We ran r2SCAN on CaAu6Sb2 in No. 12 and found that its colour CIELAB (L*) is 81, its colour CIELAB (a*) is 1, its colour CIELAB (b*) is 4 and its colour CIELAB (C*) is 4.

When Sr3GaAlSn2 in No. 44 is calculated with r2SCAN, the shear modulus is 28.8 GPa, the Young's modulus is 69.5 GPa, the Poisson ratio is 0.21, the density is 4.51 g/cm³, the hydrostatic bulk modulus is 39.2 GPa and the universal anisotropy index is 0.20.

We ran r²SCAN+rVV10 on Y2ScIn3Se6 in C2/m and found that its hole mass (normal to the ab plane) is 0.13 m_e, its hole mass (along a) is 0.38 m_e and its hole mass (along b) is 0.39 m_e.

We ran r2SCAN on V2CrPt8 in C2/m and found that its formation energy is -0.5 eV per atom.

We ran r²SCAN+U on RaCaFe4O8 in No. 162 and found that its sizes of spin moments (with spin-orbit coupling, Fe) is 3.66 μB.

When Rb6NiSi2O8 in P-1 is calculated with r²SCAN+U, the magnetic moment is 0.0 μB per atom.

When Mg2SiTe4 in Pnma is calculated with r²SCAN+rVV10, the electrons per atom (filled shells, Si 3p) is 2.5, the electrons per atom (filled shells, Te 5s) is 1.8, the band centre from the valence band top (filled shells, Te 5s) is -10.71 eV, the electrons per atom (filled shells, Te 5p) is 4.8 and the band centre from the valence band top (filled shells, Te 5p) is -2.16 eV.

We ran r²SCAN+rVV10 on C8H10CuN6S2 in P-1 and found that its field gradient Vzz (Cu) is -8.19 ×10²¹ V/m², its field gradient's asymmetry (Cu) is 0.55, its quadrupole coupling size (Cu) is 43.5 MHz and its highest NQR line (Cu) is 22.8 MHz.

We ran r2SCAN on the 121Sb Mössbauer spectrum of La2NiPd4Sb3 in P-4m2 and found that its mean isomer shift against InSb is 1.86 mm/s.

We ran r2SCAN on Ag2AuPS4 in No. 42 and found that its electron mass (along a) is 0.13 m_e, its electron mass (along c) is 0.40 m_e and its electron mass (along b) is 0.61 m_e.

When AgAl8 in No. 139 is calculated with r2SCAN, the wavelength (dip in reflectance) is 690 nm and the reflectance (dip in reflectance) is 83 %.

We ran r²SCAN+rVV10 on Ga2AlAsSe3 in Cm and found that its bulk over shear modulus is 1.61, its longitudinal sound speed is 4.26 km/s, its transverse sound speed is 2.48 km/s, its mean sound speed is 2.75 km/s, its Debye temperature is 284 K and its minimum lattice thermal conductivity is 0.62 W/(m K).

When ErAu2 in No. 139 is calculated with r2SCAN, the wavelength (dip in reflectance) is 440 nm and the reflectance (dip in reflectance) is 38 %.

When LaIn3S6 in No. 11 is calculated with r2SCAN, the shear modulus is 27.9 GPa, the Young's modulus is 73.7 GPa, the Poisson ratio is 0.32, the density is 4.96 g/cm³, the hydrostatic bulk modulus is 66.2 GPa and the universal anisotropy index is 0.41. Measurements on LaIn3S6 (orthorhombic, Pbam) find a density of 4.1 g/cm³ (directly measured density).

We ran r²SCAN+rVV10 on aurivilliusite (Hg2OI) and found that its mean Bader basin volume (Hg) is 24.1 Å³, its mean Bader basin volume (O) is 12.1 Å³ and its mean Bader basin volume (I) is 40.4 Å³.

We ran r2SCAN on CaAu4Al8Si in I4/mmm and found that its plasma frequency is 4.38 eV, its rms Fermi velocity is 8.04 ×10⁵ m/s, its resistivity times mean free path is 22.1 ×10⁻¹⁶ Ω m², its lowest plasma frequency is 3.01 eV, its highest plasma frequency is 4.93 eV and its resistivity times mean free path along best axis is 17.6 ×10⁻¹⁶ Ω m².

We ran r²SCAN+U+rVV10 on TlMn3Br8 in No. 166 and found that its band centre from the Fermi level (filled shells, Br 4p) is -3.16 eV.

We ran r2SCAN on Ag2CdIn2 in No. 12 and found that its permittivity at 633 nm (ε1) is -24 and its permittivity at 633 nm (ε2) is 36.

When chalcopyrite CdSnAs2 in I-42d is calculated with r²SCAN+rVV10, the shear modulus is 25.3 GPa, the Young's modulus is 66.3 GPa, the Poisson ratio is 0.31, the density is 5.66 g/cm³, the hydrostatic bulk modulus is 57.7 GPa and the universal anisotropy index is 0.80. Experiment gives it a Young's modulus of 75 GPa and a density of 5.72 g/cm³ (chalcopyrite).

When La2Ir3AgGe4 in No. 115 is calculated with r2SCAN, the bulk modulus is 141 GPa.

We ran r²SCAN+rVV10 on Rb3Sr2US6 in No. 12 and found that its electrons per atom (filled shells, Rb 4p) is 6.0, its band centre from the valence band top (filled shells, Rb 4p) is -10.49 eV, its electrons per atom (filled shells, U 6d) is 2.7, its electrons per atom (filled shells, U 5f) is 2.8, its band centre from the valence band top (filled shells, U 5f) is -0.81 eV and its electrons per atom (filled shells, S 3p) is 5.0.

When the 119Sn Mössbauer spectrum of KTlSnSe2 in No. 12 is calculated with r²SCAN+rVV10, the isomer shift against CaSnO3 or SnO2 (Sn) is 2.87 mm/s, the quadrupole splitting (Sn) is 1.40 mm/s, the field gradient Vzz (Sn) is -16.9 ×10²¹ V/m² and the field gradient's asymmetry (Sn) is 0.17.

When Fe2Co4AlSi in No. 166 is calculated with r2SCAN, the mean Bader charge (Fe) is 0.34 e, the mean Bader charge (Co) is -0.69 e, the mean Bader charge (Al) is 1.95 e and the mean Bader charge (Si) is 0.11 e.

We ran r2SCAN on CaFe2Ga2C in No. 123 and found that its states at the Fermi level per eV per atom of its element (Ca 3d) is 0.25, its states at the Fermi level per eV per atom of its element (Fe 3d) is 0.40, its states at the Fermi level per eV per atom of its element (Ga 4s) is 0.036, its states at the Fermi level per eV per atom of its element (Ga 4p) is 0.19 and its states at the Fermi level per eV per atom of its element (C 2p) is 0.13.